Simulation summary

r2SCAN meta-GGA predicts that the (10-10) surface of CdMgO2 in R-3m (4.5 Å film) has a surface formation energy of 1.70 J m⁻².

DFT (PBEsol) predicts that a (001)-oriented AlWTi surface in Fmm2, orthorhombic (7.0 Å thick film) has an average nearest-neighbor distance of 2.646 angstrom, a distance between the top and bottom atomic planes of the slab of 5.045 angstrom and a shortest nearest-neighbor distance of 2.504 angstrom.

DFT (PBE) predicts that a (100)-oriented Al$_{3}$P$_{2}$As surface in I-4m2, tetragonal (5.9 Å thick film) has a surface formation energy of 0.88 J m⁻².

PBE+D3(BJ) gives MgCdCl2Br2 in Cm a harmonic mean of the directional hole effective masses of 1.134 m0.